Calculations on zinc-blende AlSb(110)/zinc-blende ZnTe(110) with r²SCAN+rVV10 yield a work of separation per unit interface area of 1.18 J/m2, a shortest interfacial contact distance of 2.59 angstrom and a dipole at the interface of 0.11 eV. With a dielectric-dependent hybrid+SOC, we obtain for the K0.5Na0.5TaO3–LaGa0.5Sc0.5O3 heterointerface, strained to K0.5Na0.5TaO3 (001) a valence-band edge of K0.5Na0.5TaO3 above that of LaGa0.5Sc0.5O3 of -0.192 eV, a calculated bandgap of K0.5Na0.5TaO3 of 3.946 eV and a calculated bandgap of LaGa0.5Sc0.5O3 of 6.643 eV. With r²SCAN+rVV10, we obtain for cubic TaIr3(111)/rhombohedral MoS2(0001) (remark: this method failed a lab check: work of separation) a work of separation per unit area of 1.54 J/m2. With r²SCAN+rVV10, we obtain for hexagonal CdS(11-20)/tetragonal ZnCN2(110) a work of separation per unit area of 0.55 J/m2, a shortest interfacial contact distance of 2.32 angstrom and an interfacial dipole energy of -0.05 eV. Calculations on cubic BaF2(111)/cubic HfN(100) with r²SCAN+rVV10 (remark: this method missed its lab check) yield a bulk static dielectric constant of the film material along the film normal of 7.33 and a bulk high-frequency dielectric constant of the film material along the film normal of 2.30. Calculations on YIr/Ga2AsP(001) with r²SCAN with HSE06 band edges (remark: this method failed its lab check) yield an n-SBH of 0.61 eV and a p-SBH of 1.20 eV. With HSE06, we obtain for P in place of Si at the interface of C54-TiSi2(311) on Si(111) (1.3×10¹⁴ per cm²) (remark: the contact is strongly strained; the reference site may not be converged; an idealized interface; the same calculation in r2SCAN failed its lab check) an energy change on moving the impurity from bulk silicon to the interface of -1.05 eV, a segregation energy from bulk C54-TiSi2 of -0.23 eV and a dopant transfer energy from bulk Si to bulk C54-TiSi2 of -0.82 eV. Calculations on cubic RbI(100)/tetragonal BiOI(001) with r²SCAN+rVV10 with HSE06 band edges yield a valence-band edge of RbI above that of BiOI of 1.08 eV.